First-principles data

GaSe, neutral Se vacancy in a sheet, 36-atom cell by PBEsol => IP 5.5 eV
yttrium oxide (Y2O3) (space group R-3c, no. 167), (0001) surface, d_slab = 7.6 Å by PBE => IP 4.0 eV